Simulation summary

formula  space group  system  functional  result
LaGe2NbO8  I-4m2  -  GGA-PBEsol  polycrystalline shear modulus in the Voigt-Reuss-Hill approximation 63.27 GPa; modulus of elasticity (Hill average) 169.3 GPa; elastic modulus C11 304.0 GPa; elastic modulus C12 58.93 GPa; elastic modulus C13 119.4 GPa; elastic modulus C33 398.8 GPa
NbW2Mo3  C2/m  (100)-oriented surface, 9.5 Å thick  r²SCAN  E_surf 3.90 J m⁻²